Measurements on CaMn2O4 (orthorhombic, Pbcm) find an ordered moment of 3.6 μB (for Mn, 4.2 K). With r2SCAN+U, we obtain for CaMn2O4 [I41/amd] a largest atomic moment of 3.34 μB, a magnetisation of 0.00 T and a lead of parallel spins over the best other order of -39.6 meV per magnetic atom. In experiments on AgBiTe2 (room-temperature phase, hexagonal), the density is 8.3 g/cm³ (298 K, not thermodynamically stable, X-ray). Calculations on AgBiTe2 [Fd-3m] with r2SCAN+rVV10 yield a density of 8.18 g/cm³, an energy above competing phases of 13 meV/atom and a cohesive energy of 2.87 eV/atom. Calculations on La2AlO3N [I4mm] with r2SCANh yield a formation energy of -3.08 eV/atom. Calculations on CaCu3Rh4O12 [Im-3] with r2SCAN meta-GGA yield a largest atomic moment of 0.16 μB, a magnetisation of 0.06 T, a size of the spin polarisation at Fermi level of 98 % and a lead of parallel spins over the best other order of 5 meV per magnetic atom.